According to PBEsol, CrV2ZnN (P4/mmm) (remark: without LO-TO splitting) has a top optical phonon of 780 cm-1.